DFT results

Q: What does r2SCAN+rVV10 give for perovskite BaTiO3 with 1 Ga for Ti and 1 F for O in 8 formula units (lowest arrangement found, stress-free, space group Cm, pseudocubic axes a ≤ b ≤ c) (remark: this method missed its lab check; the cell is polar, so this may be a frozen ferroelectric's response)?
A: The frequency of the a-polarised soft phonon is 116 1/cm, the frequency of the b-polarised soft phonon is 116 1/cm, the soft-mode frequency (E ∥ c) is 166 1/cm, the proportion of the ionic dielectric response along a arising from the soft phonon is 0.21, the Δε_soft/ε_ion along b is 0.21 and the soft-mode fraction of the ionic dielectric tensor component ε_ion,cc is 0.30.

Q: What does ωB97X-D3(BJ) give for gaseous SnMe(OH) (name: hydroxo(methyl)tin)?
A: The R_Sn–C is 2.162 Å, the R_Sn–O is 1.987 Å and the angle between the Sn–C and Sn–O bonds is 91 degrees.

Q: What does ωB97M-V/C-PCM//B3LYP-D4 give for the aqueous oxidation of the Si-Si bond of SiH2F-SiH3 (a cluster model of silicon) by peracetic acid (3 further explicit waters, etchant at 1 mol/L, multistep oxidation) (remark: this method missed its lab check)?
A: The Gibbs free energy of association of the separated reactants into the reactant complex at 25 °C is 25.5 kJ mol⁻¹, the Gibbs free energy of the first transition state (Si-O bond formation and 2 H transfers) relative to the separated reactants at 25 °C is 47.5 kJ mol⁻¹, the Gibbs free energy of the intermediate (adduct) relative to the separated reactants at 25 °C is 45.6 kJ mol⁻¹, the Gibbs free energy of TS2 (Si–O bond formation, Si–Si and O–O bond cleavage, 2 H transfers) relative to the separated reactants at 25 °C is 87.0 kJ mol⁻¹ and the ΔG of the product complex vs. separated reactants (25 °C) is -511.6 kJ mol⁻¹.

Q: What does r2SCAN ΔSCF on r2SCAN+rVV10 geometries give for a C atom (in a molecule with no bond to the surface; bonded to 3 C) of intact adsorbed benzaldehyde on α-cristobalite SiO2(101) with 4.9 Q³ silanols/nm² (surface coverage 0.61 nm⁻²) (remark: not checked against measurements)?
A: The core-level C 1s binding-energy shift (relative to C bonded to 3 C in gaseous benzaldehyde) is 0.05 eV, the initial-state part of the C 1s shift (relative to C bonded to 3 C in gaseous benzaldehyde) is 0.66 eV and the final-state (screening) part of the C 1s shift (relative to C bonded to 3 C in gaseous benzaldehyde) is -0.61 eV.

Q: What does r²SCAN give for P on C's site next to interstitial C in 4H-SiC (P63mc) (4H polytype, charge -1, C1 symmetry, local vibrational mode: the highest of 2, an asymmetric C-C-Si stretch)?
A: The ν_harm is 1348 1/cm, the harmonic LVM frequency (defect carbon as ¹³C instead of ¹²C) is 1314 1/cm and the harmonic frequency with one ¹²C atom 1.47 Å from the defect's C replaced by ¹³C is 1335 1/cm.

Task: estimate the RPBE//rev-vdW-DF2 result for the reaction Al(Me-amd)Cl2* → Al(Me-amd)Cl* + Cl* on Al/Sc-terminated Al3Sc(111) (Me-amd: N,N'-dimethylacetamidinate) (remark: an earlier saddle may be higher; the top lies below the separated reactants or products).
Answer: Ea,app (from the gas-phase reactant) 0.00 eV

Q: What does r²SCAN give for the B_i defect in zinc-blende GeSi (ordered compound, not a random alloy, M_tot(q = 0) = 1 μB, M_tot(q = -1) = 0 μB, q = -1 in a local, not global, energy minimum) (remark: one charge is never the lowest (negative U))?
A: The ΔQ (0/-1) is 3.99 amu^½ Å and the largest atom displacement on changing charge state, 0/-1 is 0.43 Å.

Task: estimate the rev-vdW-DF2 result for the reaction Rh(acac)* + O* → Rh(CH3C(O)CHC(CH2)O)* + OH* on Rh(111) (acac: acetylacetonate) (remark: the barrier may be too low, as DFT didn't follow the whole path).
Answer: breaking C-H bond distance at the TS 1.86 Å, length of the forming H-O bond in the transition state 1.02 Å, ν‡ (magnitude of the imaginary frequency, fixed slab) 81 1/cm, q_Bader(ads) at the TS -0.67 e and ΔZPE‡ (forward) -0.07 eV

Q: What does r2SCAN+rVV10 give for the ligand transfer O* + CCl4 → O-CCl3* + Cl*, which hands Cl to a top Ti atom (originally bonded to 5 O) on adsorbate-free rutile-type TiO2(110) (surface unit cell of 1.15 nm²) (remark: sensitive to the slab's thickness; the saddle may be that of another motion)?
A: The Bader charge of the reacting Ti at the TS is 2.34 e, the Bader charge of the reacting O at the TS is -1.10 e, the Bader charge of the reacting C at the TS is 0.51 e and the Bader charge of the reacting Cl at the TS is -0.63 e.

Task: estimate the LAK on r2SCAN geometries result for an O atom (neighbours In at 2.16 Å (which has 4 O), Zn at 2.16 Å (5 O), In at 2.17 Å (5 O), In at 2.37 Å (6 O); 2.69 Å from the defect) at an O vacancy holding one H (charge +1; as H on metal; the missing O was bonded to 3 In and 1 Zn; nearest metals Zn at 1.9 Å, In at 2.0 Å, In at 2.4 Å, In at 2.4 Å and Ga at 3.5 Å) in amorphous form of InGaZnO4 (remark: such values missed their lab check; a learned potential made the glass; the sign means little, as η is near 1).
Answer: electric quadrupole coupling constant C_Q of the O-17 nucleus 3.15 MHz and η (EFG) 0.91

Task: estimate the r²SCAN result for polar orthorhombic (Pca21) Hf0.25Zr0.75O2 with Y on 12.5% of the cation sites and compensating vacancies on 3.12% of the O sites (stress-free, one quasi-random Zr21Hf7Y4O62 cell, single domain, axis 1 the long one and 3 along the polarization as counted from fluorite) (remark: not checked against measurements; a more distorted form of the stress-free polar phase is lower).
Answer: elastic modulus C44 62 GPa, elastic modulus C55 61 GPa and elastic modulus C66 96 GPa

Task: estimate the RPBE on rescaled r2SCAN geometries result for a free-standing 0.64 nm diameter [100] nanowire of PtSi (Pnma) (12 atoms per repeat, as Pt6Si6) (remark: this method missed its lab check on elements' work functions; partly reconstructed from the ideal cut; counted from a Fermi level inside its gap).
Answer: workfunction ϕ 4.60 eV

Q: What does HSE06 + Boltzmann transport with a constant mean free path give for Nb5Cu4Si4 (I4/m) (r2SCAN structure) (remark: the same calculation in r2SCAN missed its lab check)?
A: The ordinary Hall coefficient for B ∥ a and ωcτ ≪ 1 at 295 K (RH < 0 for electrons) is 3.08 ×10⁻¹⁰ m³/C, the ordinary part of the weak-field Hall coefficient at 295 K for H//c (RH < 0 if electron-like) is -7.26 ×10⁻¹⁰ m³/C and the direction-averaged ordinary low-field Hall coefficient RH at 295 K (negative for electrons) is -0.364 ×10⁻¹⁰ m³/C.

Task: estimate the scalar-relativistic MP2 result for the Sb–Ta pair (neutral atoms, isolated) (vs. Ecm, classical scattering on the repulsive part of V(r), lowest state found) (remark: not checked against measurements).
Answer: σMT(E = 100 eV) 5.62 Å²

Task: estimate the r²SCAN result for an O atom (bonded to 2 In and 1 Ga; 3.08 Å from the defect) at interstitial H (charge -1; as H on metal; nearest metals In at 1.9 Å, In at 2.0 Å, Ga at 3.2 Å, Ga at 3.3 Å and In at 3.3 Å) in amorphous 2:1:1 indium-gallium-zinc oxide (remark: not checked against measurements; a learned potential made the glass; usually not the lowest form at this charge; without the cell's charged background, about 0.2 eV higher per unit of positive charge; with the core hole its sign may differ).
Answer: initial-state ΔBE(O 1s) vs. the O mean in the defect-free film 0.38 eV and defect-induced initial-state shift in the O 1s binding energy of the same atom -0.06 eV

Task: estimate the r²SCAN result for the Ge_Si defect in NbSi2 (P6222).
Answer: point-defect relaxation volume from a 243-site supercell calculation 2.4 Å^3, shortest defect–Si distance 2.60 Å and net atomic charge of the Ge defect atom from Bader analysis -0.50 e

Task: estimate the a collision-limit estimate on CCSD(T)//PBE0-D3(BJ) result for the gas-phase reaction Sb(nPr)Cl2 → SbCl2 + nPr (remark: not checked against measurements).
Answer: maximum possible log10 k∞ at 200 °C, k∞ in s⁻¹ -7.0, maximum possible log10 k∞ at 300 °C, k∞ in s⁻¹ -2.3 and maximum possible log10 k∞ at 400 °C, k∞ in s⁻¹ 0.9

Task: estimate the r²SCAN result for an extra Sr atom in hydrogenated amorphous silicon nitride (SiN:H) with 20% H (charge +2, Fermi level at mid-gap, mean over cells' lowest sites) (remark: not checked against measurements; the glass is a bond-switching model; the guest binds to a flaw of the glass in some cells).
Answer: insertion energy relative to bulk Sr -1.61 eV and dissolution energy with respect to a free Sr atom -3.44 eV

Q: What does rev-vdW-DF2 give for the reaction TaCp(CO)2* → TaCp(CO)* + CO* on Al-terminated Al3Ta(110) (remark: this method missed its lab check)?
A: The barrier height from the adsorbed reactant to the transition state is 0.55 eV.

Q: What does rev-vdW-DF2 give for triclinic O3W (P-1) (remark: not checked against measurements; has imaginary modes)?
A: The Gibbs energy of formation, harmonic approximation, 200 °C, O2 pressure 1 bar, from solid W is -1.939 eV/atom, the Gibbs energy of formation, harmonic approximation, 300 °C, O2 pressure 1 bar, from solid W is -1.873 eV/atom and the Gibbs energy of formation, harmonic approximation, 400 °C, O2 pressure 1 bar, from solid W is -1.807 eV/atom.

Task: estimate the HSE06 result for a-HfO2/a-InGa3Zn2O8 interface with a nearby oxygen vacancy (interface 1, depth 0.7 Å into a-InGa3Zn2O8, CN(Ga) = 1, CN(Hf) = 1, CN(Zn) = 1) (remark: one site in one model; one charge is only metastable; the glass itself may hold the carrier; a nearby site is lower; a lower state of another sort isn't counted; includes a wider rearrangement of the stack; not converged with the cell's size; a lower structure may be missing; this method missed its lab check).
Answer: E(+2/+1) − EV, with EV of amorphous InGa3Zn2O8 3.78 eV, separation between the amorphous InGa3Zn2O8 conduction-band edge and the +2/+1 trap level, EC − Et -0.92 eV, E(+2/+1) − EV, with EV of amorphous HfO2 3.24 eV and separation between the amorphous HfO2 conduction-band edge and the +2/+1 trap level, EC − Et 2.31 eV

Task: estimate the RPBE//rev-vdW-DF2 result for surface decomposition of CH3C(O)CHC(CH2)O* to CH3CCHC(CH2)O* + O* on the Si termination of NiSi2(111) (remark: not checked against measurements).
Answer: reaction energy with each species adsorbed separately 0.11 eV

Task: estimate the LC-ωPBE-D3(BJ)/SMD//B3LYP-D4 result for the aqueous reaction HOOCCOOH + Sn(OH)2(CH3)(OSn(OH)2(CH3)) → Sn(OH)3(CH3) + Sn(OH)2(CH3)(OC(O)(C(O)(OH))) (1 M undissociated species in pure water, implicit solvent only) (remark: checked against only a few measurements).
Answer: change in Gibbs energy on reaction at 25 °C -25.9 kJ mol⁻¹

Q: What does r2SCAN+rVV10 give for a surface W atom (bonded to H and 10 W, and to C of the adsorbate; level with the adsorbate-free surface's top heavy atom; one of 2 alike) beside reacted ZnEt2 (split into C2H5Zn (on W) and C2H5 (on W)) on clean (110) surface of tungsten (surface coverage 0.88 nm⁻²) (remark: other products may be lower)?
A: The r(W-H) is 2.14 Å, the d_min(W–W) is 2.70 Å, the d_max(W–W) is 3.15 Å and the length of the W-C bond to the adsorbed species is 2.45 Å.

Task: estimate the scalar-relativistic PBE0 result for the Ne–Ge pair (neutral atoms, isolated) (lowest-lying state found, measured from the free-atom dissociation limit) (remark: not checked against measurements).
Answer: V(r = 0.15 Å) 10676.2 eV, V(r = 0.2 Å) 6133.2 eV, V(r = 0.25 Å) 3929.1 eV, V(r = 0.3 Å) 2584.0 eV, V(r = 0.35 Å) 1747.1 eV and V(r = 0.4 Å) 1219.3 eV

Q: What does GGA-PBEsol give for polar orthorhombic (Pca21) ZrO2 with N on 3.12% of the anion sites and compensating vacancies on 1.56% of the O sites (+2% biaxially strained single-domain (001) film, Zr32O61N2 cell, axes 1 and 3 along the long axis and the fluorite-referenced polarization, respectively) (remark: not checked against measurements)?
A: The substrate-clamped piezoelectric constant d33,f in the out-of-plane direction is -5.31 pm/V.

Q: What does one-shot HSE06 on r2SCAN+rVV10 orbitals and geometries give for a freestanding (100)-oriented rutile SnO2 (P42/mnm) film 6 cation layers thick (εxx = εyy = +2%, clean slab) (remark: not checked against measurements; a one-shot gap may be too wide; the k-mesh can miss a band edge)?
A: The E_vac − E_CBM averaged over both faces is 6.29 eV and the calculated band gap (counting any surface states) is 2.79 eV.

Q: What does DD-PBE0 give for O interstitial in amorphous In-Ga-O (In:Ga = 1:5) (at a site where it relaxes in charge state 0 to a peroxide ion, with O–Ga bonds of 1.99 and 2.07 Å on one O and 1.88 and 2.34 Å on the other) (remark: a learned potential made the glass; not checked against measurements, and a related check on crystals missed; a single hole may be bound too weakly; one site in one model; a lower form of another sort isn't counted)?
A: The correlation energy U including structural relaxation is -0.53 eV.

Task: estimate the transition-state theory on optB88-vdW//r2SCAN+rVV10 (no better than guessing on published processes) result for the initial uptake of WCl5 after the inhibitor (dimethylamino)trimethylsilane (100 Pa; a layer with a one-molecule gap in each cell wherever it stays) on bare W(110) versus amorphous Si3N4 with 4.3 NH2 and 4.3 NH per nm² (precursor at 10 Pa) (remark: r2SCAN+rVV10 missed its lab check on sticking probabilities; first steps on ideal surfaces, not a film's selectivity; one patch of a glass that a learned potential made; the slab has a lower form; this approach missed its lab check on selectivity; uptake on W(110) may be too high).
Answer: log10 of the uptake rate ratio of W(110) to Si3N4 at 250 °C 0.0, log10 of the uptake rate ratio of W(110) to Si3N4 at 400 °C 0.0 and log10 of the uptake rate ratio of W(110) to Si3N4 at 550 °C 0.0

Q: What does r2SCAN+rVV10 give for polar orthorhombic (Pca21) Hf0.5Zr0.5O2 with Y on 12.5% of the cation sites and compensating vacancies on 3.12% of the O sites ((111) film at 0% biaxial strain, one quasi-random Hf14Zr14Y4O62 cell, single domain, axis 1 the long one and 3 along the polarization as counted from fluorite) (remark: not checked against measurements)?
A: The stress-form piezoelectric constant (e33) is -0.62 C/m2, the stress-form piezoelectric constant (e31) is 0.06 C/m2, the stress-form piezoelectric constant (e32) is -1.05 C/m2, the stress-form piezoelectric constant (e15) is 0.24 C/m2 and the stress-form piezoelectric constant (e24) is 0.75 C/m2.

Q: What does r2SCAN+rVV10 give for EtSH/Ni(111) (clean surface) (molecularly adsorbed at 1.20 per nm²) (remark: at best metastable, as a reacted form is lower in r2SCAN+rVV10)?
A: The minimum S-Ni distance between adsorbate S and surface Ni is 2.14 Å, the largest change in S-C bond length on adsorption is 0.019 Å and the largest change in S-H bond length on adsorption is 0.017 Å.

Q: What does r²SCAN give for a Ga atom (neighbours O at 1.79, 1.86, 1.93 and 1.96 Å; nearest metal Ga at 3.11 Å; 3.97 Å from the defect) at an O vacancy holding one H (charge 0; as H on metal; the missing O was bonded to 2 Ga and 2 Zn; nearest metals Zn at 1.7 Å, Ga at 2.1 Å, Zn at 2.4 Å, Ga at 2.5 Å and Ga at 3.5 Å) in amorphous gallium zinc oxide with an atomic Ga:Zn ratio of 2:1 (remark: a learned potential made the glass; this form is never the stable one in HSE06)?
A: The s-projected atomic spin population (PAW sphere) is 0.005 electrons, the p spin population ρp inside the atom's PAW sphere is 0.004 electrons and the nd↑ − nd↓ in the atom's PAW sphere is 0.001 electrons.